Simulation summary

| compound | space group | system | functional | ionization potential [eV] | experimental value |
|---|---|---|---|---|---|
| cubic HgTe | F4̄3m, no. 216 | (110)-oriented surface, 6.9 Å film | DFT-PBEsol | 4.90 | HgTe (F-43m): ionisation energy 5.5 eV (photoelectric threshold) |
| LuF₃ | P3̄m1, no. 164 | (101̄0)-oriented surface, 13.2 Å film | DFT-PBEsol | 9.04 | - |